Calculated properties

Compound, Space group, Method, Average volume per atom [Å^3/atom]
CdCuMnO4, Cmcm, PBE+U, 12.9